First-principles data

optB88-vdW//rev-vdW-DF2 run on the reaction Ni(CH3CH(CH3)NCHCHNC(CH3)CH3)* → Ni* + CH3CH(CH3)NCHCHNC(CH3)CH3* on Ni/Si-terminated NiSi(111) (remark: the same calculation in rev-vdW-DF2 missed its lab check; the saddle has no imaginary mode on a rigid slab; the barrier may be far too high, as the path may not begin at the reactant's lowest pose) finished: activation barrier from the adsorbed reactant = 0.61 eV